Simulation summary

When C14H23NO2 [P-1] is calculated with r2SCAN+rVV10, the average volume per atom is 7 Å3/atom.